Calculated properties

compound	symmetry	case	method	remark	result
Ca3AlSb3	No. 62	-	r²SCAN+rVV10	-	mean Ca on-site force constant 63 N/m; mean Al on-site force constant 104 N/m; mean Sb on-site force constant 93 N/m
BiSbF8	No. 11	-	r²SCAN+rVV10	-	maximum phonon frequency 710 cm-1; maximum ωLO(Γ) 710 cm-1
Sr6Cu(CN2)2N3	No. 14	electrons	r²SCAN + SOC	-	S (600 K, doping 1e+18 cm⁻³) -642 uV/K; S (600 K, doping 1e+19 cm⁻³) -445 uV/K; S (600 K, doping 1e+20 cm⁻³) -254 uV/K; S (600 K, doping 1e+21 cm⁻³) -92 uV/K
BaZnBe2(BO3)2F2	P-3	-	r²SCAN	-	Δa/a (%) per 1% ΔV/V 0.12; percent change in lattice parameter c per 1% change in volume 0.76
Al7BN8	No. 8	-	r²SCAN	-	maximum phonon frequency 958 cm-1; maximum ωLO(Γ) 958 cm-1; average phonon wavenumber 547 cm-1; Debye temperature from the mean phonon frequency 1050 K; largest gap in the vibrational density of states (VDOS) 0 cm-1; vibrational energy at 0 K 101.8 meV per atom
Y4MgSe7	No. 8	holes	r²SCAN + SOC	The undoped crystal's own electrons and holes change the coefficient by 10 μV/K or more up to 10¹⁸ per cm³ at 900 K, and the second set's often at heavier doping and lower temperature too. Those values hang on the gap, and on giving electrons and holes the same relaxation time. r2SCAN usually makes a gap too narrow. HSE06 gives these bands a gap of 1.31 eV	S (300 K, doping 1e+18 cm⁻³) 450 uV/K; S (300 K, doping 1e+19 cm⁻³) 258 uV/K; S (300 K, doping 1e+20 cm⁻³) 98 uV/K; S (300 K, doping 1e+21 cm⁻³) 28 uV/K
Cu2Ga2Se3S	No. 5	-	HSE06 + SOC	-	ni(900 K) 2e+15 cm⁻³
FeOSe	No. 14	-	r²SCAN	-	u_rms(Se) along a at 298 K 0.084 Å; b-axis RMS displacement of Se at 298 K 0.077 Å; rms displacement of Se along c at 298 K 0.086 Å
NbV3O10	No. 115	-	r²SCAN+rVV10	-	shortest V–O bond length 1.59 Å; shortest Nb–O bond length 1.84 Å
YCoF6	C2	-	r²SCAN+U	-	maximum phonon frequency 619 cm-1; maximum ωLO(Γ) 619 cm-1
Na5Al(PO4)2F2	No. 147	-	r²SCAN	-	specific heat cv at 298 K 0.882 J/g·K
L21 Pd2ZrSn	-	-	r²SCAN	has imaginary modes; without LO-TO splitting	highest phonon wavenumber at q = 0 (without LO–TO splitting) 162 cm-1